First-principles data

When orthorhombic Hg₂ZnCo₃Zr₃ (Amm2) is calculated with PBEsol, the energy of mixing from ZrCoZn and ZrCoHg in the P-62m structure is -17.83 meV/atom, the Poisson's ratio (Hill average) is 0.356, the longitudinal speed of sound in a polycrystal is 4.458 km/s, the transverse speed of sound in a polycrystal is 2.110 km/s and the elastic Debye temperature is 279.3 K.